Compound; Space group; Case; Theory; Substitution energy [eV]
SrCu4As2; P42/mnm; Mg substituting for Cu, 1 in 16; PET-OMat-S (machine-learned potential); -0.59
NiZr₂Si₂; C2/m, monoclinic; In_{Si} (4-fold site), 1 out of 12; r²SCAN; 1.89